GaBNP in P3m1, biaxially strained by +3.6% in the (0001) plane / AM05 (remark: doubtful: the gap is so narrow that the bands may be inverted) / effective mass of electrons: 0.23 m_e